crystal & symmetry & system & theory & remark & net magnetization [μB/atom] & expt. \\
\hline
ZnV$_2$CrN & P4/mmm, No. 123 & fixed CrFe$_2$ZnN cell & r2SCAN & doubtful & 0.0 & - \\
Gd2Ni2In & P4/mbm & - & r2SCAN & - & 2.9 & - \\
Ni$_4$VZr$_2$Si$_4$ & Imm2, No. 44 & - & SOGGA & - & 0.1 & - \\
Cu$_2$AgCo$_9$ & P$\bar{1}$, No. 2 & (001) biaxial strain, ε = -1% & r2SCAN & - & 1.4 & - \\
CsNiF3 & Pm-3m & - & AM05+U & - & 0.0 & CsNiF3 (phase not stated): saturation moment per atom 0.12 μB (4.2 K, not the form ordering near 2.7 K) \\
Fe$_6$MnGe & P$\bar{6}$m2, No. 187 & uniaxial strain ε = +3.6% along [11$\bar{2}$0] & HSE06 & - & 2.6 & - \\
Na3Li3Zn2NiO6 & P31m & - & HSE06 & - & 0.1 & - \\
Au$_3$Cr & P6$_3$/mmc, No. 194 & parallel magnetic moments & WC & - & 1.0 & - \\
Ti$_5$Co$_6$Ta & Cmmm, No. 65 & 5 GPa & r2SCAN & doubtful & 0.5 & - \\
FeLiSe$_2$ & I4$_1$/amd, No. 141 & - & PBEsol & - & 0.6 & - \\
Ir$_3$MnO$_8$ & R$\bar{3}$m, No. 166 & +2% strain along [11$\bar{2}$0], no Poisson relaxation & LDA & - & 0.2 & - \\
Ni$_5$Fe & Cmmm, No. 65 & - & PBEsol & - & 1.0 & - \\
Ga$_2$NiMn & P4/mmm, No. 123 & - & MS2 & - & 0.6 & - \\
La4TiPS2 & P2/m & - & LDA & - & 0.3 & - \\
MnFe$_3$ & P2/m, No. 10 & - & LDA (VWN) & - & 1.7 & - \\
Cr$_2$Sr$_2$O$_5$ & Pmmm, No. 47 & ferromagnetically ordered & PBEsol & doubtful & 0.5 & - \\